Sr-Pt-Zn-Cd compound SrPt2ZnCd in I-4m2, #119 / DFT (PBEsol) (remark: without LO-TO splitting) / ω_max(Γ): 164 cm⁻¹
Sn3Ge6Si in R3m, #160 / PET-OMat-S (machine-learned potential) (remark: without LO-TO splitting) / ω_max(Γ): 358 cm⁻¹
Bi4O7 (bismuth oxide) in P-1, #2, biaxial ε∥ = -1%, (001) plane / r2SCAN meta-GGA (remark: without LO-TO splitting) / ω_max(Γ): 651 cm⁻¹
Cu3O in P-31m, at 3 GPa / DFT (PBEsol) (remark: without LO-TO splitting) / ω_max(Γ): 443 cm⁻¹